First-principles data

With r²SCAN, we obtain for ZrWSn2Se3S5 (space group P1) (remark: doubtful: the cell and its end members may not have kept one structure) an energy of mixing from ZrWSn2S8 and ZrWSn2Se8 in the C2/m structure of -8.824 meV/atom.